Simulation summary

Compound & Symmetry & System & Functional & Electron effective mass [m_e] \\
\hline
orthorhombic GeO$_{8}$Si$_{2}$Sn & Imm2 & uniaxial strain ∥ [010]: +1.5%, transverse dimensions constant & DFT (PBEsol) & 0.29 \\